optB88-vdW run on CuPt-ordered GaAs₀.₅Sb₀.₅(11-20) surface, 6.4 Å thin film (remark: doubtful: it includes the strain energy of another functional's geometry) finished: E_surf = 0.62 J m-2